Computed values

- Si(100)-(2×1):Br with one Br per dimer Si atom, one impact of a neutral 35 eV Ar atom, θin = 0°, aimed 0.1 Å from the topmost atom, here Br, along a line 0.10 Å from Br 2.1 Å above the top and 0.70 Å from Si in the top level, surface at 0 K: PBEsol on r2SCAN geometries (remark: not checked against measurements; one trajectory, not a mean) net energy change of the relaxed slab plus any departed species at rest, relative to the pristine slab and the free projectile 1.35 eV